Calculated properties

transition-state theory on PBEsol with r2SCAN+rVV10's prefactor gives an individual Si atom on the (110) surface of Al (remark: the same calculation in r2SCAN+rVV10 missed its lab check on barriers) a hopping rate per path in the second easiest direction at 25 °C of 6.2e-05 s⁻¹, a hopping rate per path in the second easiest direction at 100 °C of 0.14 s⁻¹, a hopping rate per path in the second easiest direction at 250 °C of 960 s⁻¹ and a hopping rate per path in the second easiest direction at 400 °C of 130000 s⁻¹.
transition-state theory on PBEsol with r2SCAN+rVV10's prefactor gives an isolated Ta adatom on Cu(110) under 3% biaxial compressive strain (remark: not checked against measurements; the adatom is metastable, as it's lower once it enters or rearranges the surface; the adatom is partly embedded, or the surface buckles under it) a hopping rate per path in the second easiest direction at 25 °C of 7.7e-36 s⁻¹, a hopping rate per path in the second easiest direction at 100 °C of 3.2e-26 s⁻¹, a hopping rate per path in the second easiest direction at 250 °C of 2.9e-15 s⁻¹ and a hopping rate per path in the second easiest direction at 400 °C of 3.4e-09 s⁻¹.